DFT results

[PBEsol, with HSE06's band energies] LiCd2InSe4 (space group Cm): hole transport lifetime τtr = 21 fs, hole mobility μh along the most favorable axis, calculated with full matrix elements = 60 cm²/Vs, absolute value of the Seebeck coefficient S at p = 10¹⁸ cm⁻³ (p-type, same model) = 460 uV/K, density of states effective mass m*d of holes from HSE06 bands = 0.85 mₑ, weighted hole mobility μ(m*_DOS/me)^(3/2) = 31 cm²/Vs
[HSE06] NaS3Tl (space group Cm): theoretical electronic band gap = 1.93 eV